Computed values

At the HSE level, the (101̄0) surface of wurtzite aluminium arsenide (13.9 Å film) shows a calculated band-gap energy of 2.16 eV. Measurements on bulk AlAs (F-43m) find a band gap of 2.2 eV (0 K).

At the optB88-vdW level, the (11-20) surface of AuCu3OS (space group R3m) (9.8 Å film) shows a calculated band-gap energy of 0.80 eV.

According to GGA-PBE, the (112̄0) surface of trigonal Cd₄As₂S (space group P3m1, no. 156) (11.1 Å film) has a calculated band-gap energy of 0.61 eV.

According to HSE06@PBE, the (11-20) surface of CsLuS2 (space group P63/mmc) (5.9 Å film) has a calculated band-gap energy of 2.94 eV.

At the HSE level, a 2D sheet of monoclinic Hf₂ZrTiS₈ (space group P2/m, no. 10) (1 layer) shows a calculated band-gap energy of 1.58 eV.

At the r2SCAN+D3(BJ)-ATM level, rhombohedral Ga₃Al₂P₄As (space group R3m, no. 160) shows a calculated band-gap energy of 1.65 eV.

According to HSE06@PBE, SiO2 (space group P21) has a calculated band-gap energy of 7.40 eV. In the lab, SiO2 (amorphous, fused silica) shows a band gap of 9.0 eV (298 K).

At the HSE level, Sn2SiGeO8 (space group Immm) shows a calculated band-gap energy of 3.43 eV.

According to HSE06@PBE, the (010) surface of orthorhombic Ta₂O₅ (tantalum(V) oxide) (space group Pmmn, no. 59) (13.0 Å film) has a calculated band-gap energy of 2.80 eV. In the lab, Ta2O5 (phase not stated) shows a band gap of 4.0 eV (n-type).

According to GGA-PBEsol, the (010) surface of orthorhombic ordered RuP₀.₅As₀.₅ (space group Pmc2₁, no. 26) (13.0 Å film) has a calculated band-gap energy of 0.00 eV.

According to r²SCAN, orthorhombic NaAuPb (space group Fmmm, no. 69) has a calculated band-gap energy of 0.00 eV.

At the r²SCAN level, tetragonal YAgTe₂ (space group P4̄2₁m, no. 113) shows a calculated band-gap energy of 1.23 eV.